Computed values

* Rh2Ge in Fm-3m, no. 225: r2SCAN meta-GGA nearest neighbours (Rh–Ge) 2.47 Å
* In3NpBr7 in Cm: r2SCAN+U nearest neighbours (Np–Br) 2.77 Å, nearest neighbours (In–Br) 2.98 Å
* CoIr3 in P-6m2: r2SCAN meta-GGA nearest neighbours (Co–Ir) 2.58 Å, nearest neighbours (Ir–Ir) 2.70 Å
* TlPmMgBr6 in P-31c, no. 163: r2SCAN+rVV10 nearest neighbours (Mg–Br) 2.68 Å, nearest neighbours (Pm–Br) 2.87 Å, nearest neighbours (Tl–Br) 3.26 Å
* Ca2Au2In in Immm, no. 71: r2SCAN meta-GGA nearest neighbours (Au–Au) 2.77 Å, nearest neighbours (Au–In) 2.84 Å, nearest neighbours (Ca–Au) 3.15 Å
* Rb2NaHoCl6 in I4/m, no. 87: r2SCAN+rVV10 nearest neighbours (Ho–Cl) 2.60 Å, nearest neighbours (Na–Cl) 2.70 Å, nearest neighbours (Rb–Cl) 3.34 Å
* Li2SrBe4O6 in P4/ncc, no. 130: r2SCAN meta-GGA nearest neighbours (Be–O) 1.60 Å, nearest neighbours (Li–O) 2.00 Å, nearest neighbours (Sr–O) 2.58 Å
* Na2MnAuBr6 in P1, no. 1: r2SCAN+U+rVV10 nearest neighbours (Au–Br) 2.42 Å, nearest neighbours (Mn–Br) 2.50 Å, nearest neighbours (Na–Br) 2.80 Å
* PbGe4O9 in P321: r2SCAN meta-GGA nearest neighbours (Ge–O) 1.74 Å, nearest neighbours (Pb–O) 2.64 Å
* K3PaNp2O9 in C2, no. 5: r2SCAN+U nearest neighbours (Np–O) 2.02 Å, nearest neighbours (Pa–O) 2.12 Å, nearest neighbours (K–O) 2.93 Å
* Na2LiPdF6 in P2_1/c, no. 14: r2SCAN meta-GGA nearest neighbours (Li–F) 1.91 Å, nearest neighbours (Pd–F) 1.96 Å, nearest neighbours (Na–F) 2.27 Å
* La3CuAu2In3 in P-62m, no. 189: r2SCAN meta-GGA nearest neighbours (Cu–In) 2.79 Å, nearest neighbours (Au–In) 3.08 Å, nearest neighbours (La–Au) 3.16 Å
* La2IrZn2 in C2/m, no. 12: r2SCAN meta-GGA nearest neighbours (Ir–Zn) 2.62 Å, nearest neighbours (Zn–Zn) 2.66 Å, nearest neighbours (La–Ir) 2.93 Å
* AgSiF5 in C2/c, no. 15: r2SCAN meta-GGA nearest neighbours (Si–F) 1.65 Å, nearest neighbours (Ag–F) 2.38 Å
* Sr8Ga3 in P-1, no. 2: r2SCAN meta-GGA nearest neighbours (Sr–Ga) 3.24 Å
* K4MgBr6 in R-3c, no. 167: r2SCAN+rVV10 nearest neighbours (Mg–Br) 2.70 Å, nearest neighbours (K–Br) 3.19 Å